First-principles data

We ran DFT (r2SCAN) on YNi9Si3 (C2/m) and found that its absorption of a small sphere in water (400 to 700 nm) is 19 μm²/μm³ and its absorption of a small sphere in water (700 to 1350 nm) is 4.4 μm²/μm³.
When Mn4O3F5 (Imm2) is calculated with r²SCAN+U, the elastic constant (C44) is 17.7 GPa, the elastic constant (C55) is 59.2 GPa and the elastic constant (C66) is 21.3 GPa.
We ran DFT (r2SCAN) on Ti5Ge2Sb2 (Cmce) and found that its electrons per atom (filled shells, Ti 3d) is 3.0, its band centre from the Fermi level (filled shells, Ti 3d) is -1.82 eV, its electrons per atom (filled shells, Ge 4s) is 1.4, its band centre from the Fermi level (filled shells, Ge 4s) is -9.43 eV, its electrons per atom (filled shells, Ge 4p) is 3.2 and its band centre from the Fermi level (filled shells, Ge 4p) is -3.46 eV.
We ran DFT (r2SCAN) on BaNi2Rh (Pmmn) and found that its absorption of a small sphere in water (400 to 700 nm) is 16 μm²/μm³ and its absorption of a small sphere in water (700 to 1350 nm) is 3.8 μm²/μm³.
We ran r²SCAN+rVV10 on C14H32Cl8Fe2N4O6 (P-1) and found that its mean Bader charge (N) is -1.08 e, its mean Bader charge (H) is 0.22 e, its mean Bader charge (Fe) is 1.70 e, its mean Bader charge (C) is 0.47 e, its mean Bader charge (O) is -1.24 e and its mean Bader charge (Cl) is -0.66 e.
When BaSr2CoF8 (P2/m) is calculated with r²SCAN+U, the mean spins with what they induce (Co) is 3 μB.
When Cd3BeO4 (Pmn21) is calculated with DFT (r2SCAN), the field gradient Vzz (Be) is -0.064 ×10²¹ V/m², the field gradient's asymmetry (Be) is 0.25, the quadrupole coupling size (Be) is 0.082 MHz and the highest NQR line (Be) is 0.041 MHz.
We ran r²SCAN+rVV10 on K2PaCl4F2 (C2/m) and found that its electrons per atom (filled shells, K 3p) is 6.0, its band centre from the valence band top (filled shells, K 3p) is -14.52 eV, its electrons per atom (filled shells, Pa 6d) is 1.4, its band centre from the valence band top (filled shells, Pa 6d) is -5.76 eV, its electrons per atom (filled shells, Pa 5f) is 1.8 and its band centre from the valence band top (filled shells, Pa 5f) is -2.08 eV.
We ran DFT (r2SCAN) on Ni6Zn5Si (Immm) and found that its energy of formation is -0.32 eV per atom.
When La4N2S3 (C2/c) is calculated with DFT (r2SCAN), the electron density of states mass is 1.9 m_e, the effective density of conduction states at 300 K is 6.8e+19 per cm³, the distance to the next conduction band is 0.37 eV, the hole mass is 2.3 m_e, the hole density of states mass is 5.0 m_e and the effective density of valence states at 300 K is 2.8e+20 per cm³.
When Pd2SnGe (P21/c) is calculated with DFT (r2SCAN), the elastic constant (C11) is 136 GPa, the elastic constant (C12) is 105 GPa, the elastic constant (C13) is 117 GPa, the elastic constant (C22) is 145 GPa, the elastic constant (C23) is 101 GPa and the elastic constant (C33) is 170 GPa.
We ran DFT (r2SCAN) on SrAgF6 (P-1) and found that its shear modulus is 24.1 GPa, its Young's modulus is 62.1 GPa, its Poisson ratio is 0.29, its density is 4.93 g/cm³, its hydrostatic bulk modulus is 45.8 GPa and its universal anisotropy index is 1.8.